| compound | symmetry | functional | result |
|---|---|---|---|
| Sc5Si2S2 | Cmce | DFT-r2SCAN | volume scaling exponent of the magnetic moment 4.59; bulk modulus (K) 92.6 GPa |
| Nb5Si2As | I4/mcm | DFT-r2SCAN | shear modulus 121 GPa; Young's modulus E 303 GPa; Poisson ratio 0.25; crystallographic density D_x 7.62 g/cm³; bulk modulus (K) 201 GPa; universal anisotropic index 0.04 |
| Sr3Pd2Sb4 | No. 12 | r2SCAN+rVV10 | V_zz at the Pd nucleus 3.52 ×10²¹ V/m²; quadrupole asymmetry parameter for palladium 0.27; Pd NQCC (absolute value) 56.1 MHz; max. NQR freq. (Pd) 16.6 MHz |
| BaCaMgP2 | No. 36 | r2SCAN+rVV10 | shear modulus 32.6 GPa; Young's modulus E 80.1 GPa; Poisson ratio 0.23; crystallographic density D_x 3.34 g/cm³; bulk modulus (K) 47.6 GPa; universal anisotropic index 0.37 |